Au2K3CsSb2 (Pm) by r2SCAN meta-GGA (remark: without LO-TO splitting) -> highest phonon wavenumber at q = 0 (without LO–TO splitting) 177 cm^-1
MnLuNO (P4/mmm) by PET-OMat-S (machine-learned potential) (remark: not the ground state) -> second-order elastic constant C44 100.0 GPa, ν_VRH 0.233, longitudinal sound velocity v_l (polycrystalline) 5.853 km s⁻¹, v_t (polycrystal) 3.453 km s⁻¹, θ_D^el 490.7 K
ScAgCsFrCl6 (F-43m) by PBEsol+SOC -> second-order elastic constant C44 11.90 GPa, ν_VRH 0.342, longitudinal sound velocity v_l (polycrystalline) 3.292 km s⁻¹, v_t (polycrystal) 1.613 km s⁻¹, θ_D^el 178.2 K
Bi2In4Ca (C2/m) by DFT (PBEsol) -> crystallographic density D_x 7.970 g/cm3, average distance from each atom to its closest neighbor 3.227 Å, unit cell dimension a 11.11 Å, b-axis lattice constant 4.461 Å, lattice parameter c 7.906 Å, conventional-cell β 102.7 degrees
Al3RhSc3Si2 (P-62m) by DFT (PBEsol) -> bulk resistivity at room temperature 38.3 μΩ-cm
PdPtFe2 (P4/mmm) by TPSS (remark: doubtful: it includes the strain energy of another functional's geometry) -> formation energy -0.14 eV atom⁻¹
MoTa3GeP3 (Amm2) by r2SCAN meta-GGA -> V/N 15.9 Å^3/atom
scheelite-type barium tungsten oxide, +3.6% shear, axes [110] and [001] by r2SCAN+rVV10 -> theoretical lowest direct bandgap 5.269 eV